Computed values

At the r²SCAN level, a substitutionally disordered alloy of Al3.75Ir0.25C3 (space group R-3m) shows a mean nearest neighbour distances (Al–C) of 2.06 Å and a mean nearest neighbour distances (Ir–C) of 2.18 Å.
At the r²SCAN level, a random alloy of W0.5Fe0.5 (space group Im-3m) shows a mean nearest neighbour distances (W–W) of 2.66 Å, a mean nearest neighbour distances (W–Fe) of 2.63 Å and a mean nearest neighbour distances (Fe–Fe) of 2.58 Å.
At the r²SCAN+rVV10 level, a random alloy of Pb0.745Sr0.255S (space group Fm-3m) shows a mean nearest neighbour distances (Pb–S) of 2.98 Å and a mean nearest neighbour distances (Sr–S) of 2.98 Å.
At the r²SCAN+rVV10 level, a substitutionally disordered alloy of SrMg2Sb0.476As1.524 (space group P-3m1) shows a mean nearest neighbour distances (Mg–Sb) of 2.82 Å and a mean nearest neighbour distances (Mg–As) of 2.69 Å.
According to r²SCAN, a random alloy of Cd0.5Mg0.5SiAs2 (space group I-42d) has a mean nearest neighbour distances (Cd–As) of 2.65 Å and a mean nearest neighbour distances (Mg–As) of 2.62 Å.
According to r²SCAN+U, a substitutionally disordered alloy of Ni0.625Co0.375O (space group Fm-3m) has a mean nearest neighbour distances (Ni–O) of 2.10 Å and a mean nearest neighbour distances (Co–O) of 2.12 Å.
According to r²SCAN, a substitutionally disordered alloy of Gd1.5Y1.5GaO6 (space group Cmc21) has a mean nearest neighbour distances (Gd–O) of 2.38 Å and a mean nearest neighbour distances (Y–O) of 2.36 Å.
At the r²SCAN level, a random alloy of Lu0.2Sc1.8Si2O7 (space group C2/m) shows a mean nearest neighbour distances (Lu–O) of 2.21 Å and a mean nearest neighbour distances (Sc–O) of 2.13 Å.
According to r²SCAN+rVV10, a substitutionally disordered alloy of AsSbTe3 (space group R-3m) has a mean nearest neighbour distances (As–Te) of 2.96 Å and a mean nearest neighbour distances (Sb–Te) of 3.07 Å.
At the r²SCAN level, a random alloy of Si0.373Ge0.627 (space group Fd-3m) shows a mean nearest neighbour distances (Si–Si) of 2.37 Å, a mean nearest neighbour distances (Si–Ge) of 2.41 Å and a mean nearest neighbour distances (Ge–Ge) of 2.45 Å.
According to r²SCAN+U, a random alloy of Ni0.75Cu0.25O (space group Fm-3m) has a mean nearest neighbour distances (Ni–O) of 2.09 Å and a mean nearest neighbour distances (Cu–O) of 2.12 Å.
At the r²SCAN level, a substitutionally disordered alloy of Lu2Ru0.75Sn1.25O7 (space group Fd-3m) shows a mean nearest neighbour distances (Ru–O) of 2.00 Å and a mean nearest neighbour distances (Sn–O) of 2.04 Å.